DFT results

* SnSi2 (space group I41/amd), -2.25% (001) biaxial strain: r²SCAN unit-cell parameter a 4.008 Å, c-axis lattice parameter 17.85 Å, mass per unit volume 4.050 g cm⁻³, average nearest-neighbor distance ⟨dNN⟩ 2.439 Å, shortest Si nearest-neighbour distance 2.380 Å, first-shell Si bond distance (max.) 2.558 Å
* Cd4SSe3 (space group Pmn21), at p = 3 GPa: HSE06 unit-cell parameter a 8.457 Å, b 7.324 Å, c-axis lattice parameter 6.894 Å, mass per unit volume 5.589 g cm⁻³, average nearest-neighbor distance ⟨dNN⟩ 2.549 Å, shortest Cd nearest-neighbour distance 2.510 Å
* Zn2Pt2Ba (space group I4/mmm): r²SCAN unit-cell parameter a 4.363 Å, c-axis lattice parameter 10.97 Å, mass per unit volume 10.46 g cm⁻³, average nearest-neighbor distance ⟨dNN⟩ 2.741 Å, shortest Pt nearest-neighbour distance 2.583 Å, first-shell Pt bond distance (max.) 2.721 Å
* Sc3BSn (space group Pm-3m): r²SCAN unit-cell parameter a 4.653 Å, mass per unit volume 4.357 g cm⁻³, average nearest-neighbor distance ⟨dNN⟩ 2.519 Å, mean bond length at the B site for 6-fold coordination 2.327 Å [expt.: a = 4.571 Å (antiperovskite)]
* AuPdSb2 (space group P-3m1): r²SCAN unit-cell parameter a 4.291 Å, c-axis lattice parameter 5.578 Å, mass per unit volume 10.21 g cm⁻³, average nearest-neighbor distance ⟨dNN⟩ 2.773 Å
* In4GaAs3P2 (space group R3m), at p = 1 GPa: r²SCAN unit-cell parameter a 4.177 Å, c-axis lattice parameter 51.37 Å, mass per unit volume 5.236 g cm⁻³, average nearest-neighbor distance ⟨dNN⟩ 2.534 Å, shortest Ga nearest-neighbour distance 2.439 Å, first-shell Ga bond distance (max.) 2.502 Å
* Mg3BeTe4 (space group Cm), -0.5% [010] uniaxial strain: r²SCAN unit-cell parameter a 14.73 Å, b 4.368 Å, c-axis lattice parameter 7.736 Å, mass per unit volume 4.006 g cm⁻³, average nearest-neighbor distance ⟨dNN⟩ 2.626 Å, shortest Mg nearest-neighbour distance 2.747 Å
* Al5CoLa (space group P4/mmm), at p = 1.5 GPa: r²SCAN unit-cell parameter a 4.256 Å, c-axis lattice parameter 7.015 Å, mass per unit volume 4.349 g cm⁻³, average nearest-neighbor distance ⟨dNN⟩ 2.632 Å, shortest Co nearest-neighbour distance 2.482 Å, first-shell Co bond distance (max.) 2.482 Å
* AlLiC (space group F-43m): r²SCAN unit-cell parameter a 4.897 Å, mass per unit volume 2.598 g cm⁻³, average nearest-neighbor distance ⟨dNN⟩ 2.120 Å
* SiAsS (space group P-1), -1.2% [100] uniaxial strain: HSE06+D3 unit-cell parameter a 4.354 Å, b 5.843 Å, c-axis lattice parameter 6.229 Å, mass per unit volume 3.148 g cm⁻³, average nearest-neighbor distance ⟨dNN⟩ 2.226 Å, shortest As nearest-neighbour distance 2.387 Å
* AlInSc2N4 (space group R-3m): PBEsol unit-cell parameter a 3.145 Å, c-axis lattice parameter 30.36 Å, mass per unit volume 5.512 g cm⁻³, average nearest-neighbor distance ⟨dNN⟩ 2.190 Å
* Sn2Ge2S3Se (space group Cm), -1% biaxial strain in the (001) plane: PBEsol unit-cell parameter a 13.16 Å, b 3.910 Å, c-axis lattice parameter 6.991 Å, mass per unit volume 5.242 g cm⁻³, average nearest-neighbor distance ⟨dNN⟩ 2.639 Å, shortest Ge nearest-neighbour distance 2.500 Å
* Ag3Zr2 (space group P4/nmm): r²SCAN unit-cell parameter a 3.515 Å, c-axis lattice parameter 15.64 Å, mass per unit volume 8.700 g cm⁻³, average nearest-neighbor distance ⟨dNN⟩ 2.897 Å, shortest Ag nearest-neighbour distance 2.853 Å, first-shell Ag bond distance (max.) 3.515 Å
* NbN (space group Fm-3m): r²SCAN unit-cell parameter a 4.411 Å, mass per unit volume 8.275 g cm⁻³, average nearest-neighbor distance ⟨dNN⟩ 2.205 Å, mean bond length at the Nb site for 6-fold coordination 2.205 Å [expt.: a = 4.388 Å (δ, NaCl type, N-deficient, NbN0.88-NbN0.98), density = 8.4 g/cm³ (fcc, 298 K)]
* ZrLi2O3 (space group Cmmm): HSE06 unit-cell parameter a 4.190 Å, b 9.499 Å, c-axis lattice parameter 3.219 Å, mass per unit volume 3.969 g cm⁻³, average nearest-neighbor distance ⟨dNN⟩ 1.976 Å [expt.: ZrLi2O3 (C2/c): density = 4150 kg/m³ (298 K, theoretical density)]
* CuAu-ordered AlCuS2, at p = 6 GPa: r²SCAN unit-cell parameter a 3.642 Å, c-axis lattice parameter 5.201 Å, mass per unit volume 3.722 g cm⁻³, average nearest-neighbor distance ⟨dNN⟩ 2.236 Å, shortest Cu nearest-neighbour distance 2.241 Å, first-shell Cu bond distance (max.) 2.241 Å [expt.: AlCuS2 (I-42d) at ambient pressure: density = 3.45 g/cm³]